First-principles data

Compound, Symmetry, System, Functional, Remark, Result
the gas-phase reaction GaBr3 + NH3 → GaBr2(NH2) + HBr, -, -, CCSD(T)//PBE0-D3(BJ), not checked against measurements, reaction enthalpy at 298 K 66.8 kJ/mol
gaseous PdI⁺, -, "triplet, cation of: palladium monoiodide", ωB97X-D3(BJ), a ground state's spin is unsure, zero-point energy 0.011 eV; harmonic wavenumber 183 cm-1
O vacancy near the amorphous HfO2/amorphous In2O3 interface, -, "1.0 Å into the amorphous HfO2 from interface 1, total charge +2, reaction: among the atoms of H in the O vacancy + H on a nearby anion, a step that breaks In-H, Hf-H and O-H and forms In-H, Hf-H and O-H", HISS, one path at one site in one model; not checked against measurements, reaction energy (final less initial state) 0.00 eV
rhombohedral Al2O3 (alumina), R-3c, "brittle cleavage on a (01-12) plane containing an interstitial hydrogen layer, corundum lattice, H sheet concentration 8.2 at./nm² (2 per primitive surface unit cell), cell neutral overall, parted between atomic planes initially 1.35 Å apart, both halves ending in O", r²SCAN+rVV10 on r²SCAN geometries, not checked against measurements, "change in the rigid work of separation per H atom (from the pure crystal's) -0.88 eV; peak traction (in rigid separation, estimated at r2SCAN's peak opening) 34.9 GPa; relative change in the peak traction (from the pure crystal's, estimated at r2SCAN's peak opening) -21.4 %"
Zn-doped monoclinic ZrO2 (P21/c) with Zn on 6.25% of cation sites and charge-compensating vacancies on 3.12% of O sites, -, "fully relaxed, single Zr30Zn2O62 SQS", PBEsol, not checked against measurements, energy relative to the polar Pca21 phase -52.1 meV per formula unit
"initially bare NiO(100), after replacing 2.9 O per nm² by 2 Cl each", -, "removal of one surface atom as NiCl2(g), 1.38 nm² cell", RPBE//r²SCAN+rVV10, "not checked against measurements; a rebuilt layer, which a real surface needn't reach; an upper bound; its electronic state is in doubt", "removal energy (at the easiest site found, with any ligands taken from the surface) 0.70 eV"
gas-phase reaction MoO2I2 → MoOI2 + O, -, -, PBE0-D3(BJ), not checked against measurements, reaction enthalpy at 298 K 566.0 kJ/mol; reaction entropy at 298 K and 1 bar 158 J/(mol K)
gaseous PtBr2(CO)⁻, -, "doublet, anion of: dibromo(carbonyl)platinum", ωB97X-D3(BJ), -, Hirshfeld charge on the Pt atom 0.06 e; least positive Hirshfeld charge on one Br atom -0.45 e; most positive Hirshfeld charge on one Br atom -0.44 e; Hirshfeld charge on the carbonyl ligand -0.17 e; Hirshfeld spin population on the Pt atom 0.63; lowest Hirshfeld spin population on one Br atom 0.07
rhombohedral molybdenum disulfide, -, Zn_i defect, DD-RSH-CAM, -, "distance from the Zn atom to its nearest neighbour, S (charge +2) 2.41 Å; distance from the Zn atom to its nearest neighbour, S (charge +1) 2.42 Å"
pristine W(110), -, "ordered monolayer of the amine C12H27N (R-NH2 → RNH2*, R = dodecyl), coverage 3.54 molecules nm⁻², 1 per surface cell", r²SCAN+rVV10 on rev-vdW-DF2 geometries, not checked against measurements, "reaction energy per molecule (from the uncoated surface and the gas, negative if favourable) -2.27 eV; work function of the uncoated surface 5.02 eV"
dissociation of adsorbed CH3CCHC into adsorbed CH2CCHC and H on the Co/Si-terminated CoSi2(110) surface, -, -, optB88-vdW//rev-vdW-DF2, the same calculation in rev-vdW-DF2 missed its lab check, activation barrier from the adsorbed reactant 0.63 eV
gas-phase reaction SbH2(NiPr2) → SbH2 + NiPr2, -, -, a collision-limit estimate on ωB97M(2)//PBE0-D3(BJ), not checked against measurements, log10 of an upper bound on the high-pressure rate constant in s⁻¹ (200 °C) -3.4; log10 of an upper bound on the high-pressure rate constant in s⁻¹ (300 °C) 0.4; log10 of an upper bound on the high-pressure rate constant in s⁻¹ (400 °C) 3.1
zinc blende AlN with Be on 6.25% of the cation sites and compensating vacancies on 2.08% of the N sites, -, "stress-free, one quasi-random Al45Be3N47 cell", r²SCAN+rVV10, not checked against measurements, energy relative to the wurtzite phase 27.6 meV per formula unit
Al(C2H5)(acetylacetonato) adsorbate on Al/Sc-terminated Al3Sc(111), -, acac: acetylacetonate, r²SCAN+rVV10//rev-vdW-DF2, the same calculation in rev-vdW-DF2 missed its lab check, "formation energy (against Al(s), CH4(g), H2O(g) and H2(g)) 4.30 eV"
Cu_Si defect in the topmost plane of the Si-terminated (021) surface of ZrSi2, -, axes c < a < b, rev-vdW-DF2, "this method missed its lab check on pure metals; reference state: run without spin, though it may be magnetic", "segregation energy (from the like site 5.6 Å deep, negative if this site is favored) 0.15 eV"
a-SiO2 slab with 4.1 surface OH per nm², -, "reaction O-H* + Ru(tmm)(CO)3 → O-Ru(CO)3(tmm·H)* (Ru(tmm)(CO)3 = tricarbonyl(trimethylenemethane)ruthenium) at a full inhibitor layer of acetic acid (bound by AcOH + OH* → C2H3O2* + H2O; 3.4 per nm²), 1.45 nm² supercell, gas pressure 10 Pa", transition-state theory on ωB97M-V//r²SCAN+rVV10, not checked against measurements; an unconfirmed saddle; one patch of a glass that a learned potential made; the slab has a lower form; with estimated vibrations, log10 of the rate constant of the reaction from the adsorbed state in s⁻¹ (250 °C) -4.7